DFT results

1. rhombohedral Al3 Ga1 Pd4 (R3, rhombohedral): r2SCAN (remark: metallic, and in good metals electrons carry most of the heat) B/G 2.37, longitudinal elastic wave velocity (v_l) 5.55 km s⁻¹, S-wave velocity V_S 2.88 km s⁻¹, mean sound velocity v_m 3.22 km s⁻¹, T_D 394 K, κ_L,min 1.1 W m-1 K-1
2. monoclinic Ag1 Bi1 Ge2 S6 (C2/c, monoclinic): r2SCAN B/G 2.92, longitudinal elastic wave velocity (v_l) 3.80 km s⁻¹, S-wave velocity V_S 1.84 km s⁻¹, mean sound velocity v_m 2.07 km s⁻¹, T_D 215 K, κ_L,min 0.50 W m-1 K-1
3. Pd2CuGe (Cmcm): r2SCAN (remark: metallic, and in good metals electrons carry most of the heat) B/G 4.80, longitudinal elastic wave velocity (v_l) 4.47 km s⁻¹, S-wave velocity V_S 1.81 km s⁻¹, mean sound velocity v_m 2.04 km s⁻¹, T_D 252 K, κ_L,min 0.77 W m-1 K-1
4. orthorhombic Cu3 La1 O7 Sr2 (Pmmm, orthorhombic): r2SCAN (remark: metallic, and in good metals electrons carry most of the heat) B/G 2.41, longitudinal elastic wave velocity (v_l) 5.84 km s⁻¹, S-wave velocity V_S 3.02 km s⁻¹, mean sound velocity v_m 3.38 km s⁻¹, T_D 428 K, κ_L,min 1.2 W m-1 K-1
5. tetragonal Hf1 Pd5 Si1 (P4/mmm, tetragonal): r2SCAN (remark: metallic, and in good metals electrons carry most of the heat) B/G 2.68, longitudinal elastic wave velocity (v_l) 5.01 km s⁻¹, S-wave velocity V_S 2.50 km s⁻¹, mean sound velocity v_m 2.80 km s⁻¹, T_D 335 K, κ_L,min 0.89 W m-1 K-1
6. rhombohedral Al4 Mg3 (R-3m, rhombohedral): r2SCAN (remark: metallic, and in good metals electrons carry most of the heat) B/G 2.66, longitudinal elastic wave velocity (v_l) 5.78 km s⁻¹, S-wave velocity V_S 2.89 km s⁻¹, mean sound velocity v_m 3.24 km s⁻¹, T_D 360 K, κ_L,min 0.89 W m-1 K-1
7. hexagonal Au2 Ga3 Mg3 Pt1 (P-62m, hexagonal): r2SCAN (remark: metallic, and in good metals electrons carry most of the heat) B/G 3.07, longitudinal elastic wave velocity (v_l) 3.80 km s⁻¹, S-wave velocity V_S 1.81 km s⁻¹, mean sound velocity v_m 2.04 km s⁻¹, T_D 234 K, κ_L,min 0.62 W m-1 K-1
8. monoclinic Fe6 Mn6 Zr1 (Cm, monoclinic): r2SCAN (remark: metallic, and in good metals electrons carry most of the heat) B/G 1.46, longitudinal elastic wave velocity (v_l) 5.54 km s⁻¹, S-wave velocity V_S 3.32 km s⁻¹, mean sound velocity v_m 3.67 km s⁻¹, T_D 457 K, κ_L,min 1.2 W m-1 K-1
9. tetragonal Ca1 Se2 Sr1 (P4/mmm, tetragonal): r²SCAN+rVV10 B/G 1.49, longitudinal elastic wave velocity (v_l) 4.74 km s⁻¹, S-wave velocity V_S 2.82 km s⁻¹, mean sound velocity v_m 3.12 km s⁻¹, T_D 305 K, κ_L,min 0.62 W m-1 K-1
10. orthorhombic O6 Sr1 Ta2 (Pnma, orthorhombic): r2SCAN B/G 1.68, longitudinal elastic wave velocity (v_l) 5.68 km s⁻¹, S-wave velocity V_S 3.28 km s⁻¹, mean sound velocity v_m 3.64 km s⁻¹, T_D 458 K, κ_L,min 1.2 W m-1 K-1
11. orthorhombic As3 F1 La4 (Cmmm, orthorhombic): r²SCAN+rVV10 (remark: metallic, and in good metals electrons carry most of the heat) B/G 1.79, longitudinal elastic wave velocity (v_l) 4.30 km s⁻¹, S-wave velocity V_S 2.43 km s⁻¹, mean sound velocity v_m 2.71 km s⁻¹, T_D 268 K, κ_L,min 0.57 W m-1 K-1
12. Y8CN3 (R-3m): r²SCAN+rVV10 (remark: metallic, and in good metals electrons carry most of the heat) B/G 2.82, longitudinal elastic wave velocity (v_l) 4.83 km s⁻¹, S-wave velocity V_S 2.37 km s⁻¹, mean sound velocity v_m 2.66 km s⁻¹, T_D 285 K, κ_L,min 0.69 W m-1 K-1
13. La4PtO7 (C2/m): r2SCAN B/G 2.23, longitudinal elastic wave velocity (v_l) 5.16 km s⁻¹, S-wave velocity V_S 2.73 km s⁻¹, mean sound velocity v_m 3.06 km s⁻¹, T_D 364 K, κ_L,min 0.95 W m-1 K-1
14. monoclinic I4 In1 Na1 O12 (P21/c, monoclinic): r²SCAN+rVV10 B/G 1.74, longitudinal elastic wave velocity (v_l) 3.75 km s⁻¹, S-wave velocity V_S 2.14 km s⁻¹, mean sound velocity v_m 2.38 km s⁻¹, T_D 288 K, κ_L,min 0.74 W m-1 K-1
15. tetragonal Al9 Mg2 Zn1 (P4/mmm, tetragonal): r2SCAN (remark: metallic, and in good metals electrons carry most of the heat) B/G 2.14, longitudinal elastic wave velocity (v_l) 6.60 km s⁻¹, S-wave velocity V_S 3.54 km s⁻¹, mean sound velocity v_m 3.95 km s⁻¹, T_D 460 K, κ_L,min 1.2 W m-1 K-1
16. orthorhombic Al5 Au1 Sc6 (Cmmm, orthorhombic): r2SCAN (remark: metallic, and in good metals electrons carry most of the heat) B/G 2.60, longitudinal elastic wave velocity (v_l) 5.49 km s⁻¹, S-wave velocity V_S 2.77 km s⁻¹, mean sound velocity v_m 3.11 km s⁻¹, T_D 344 K, κ_L,min 0.85 W m-1 K-1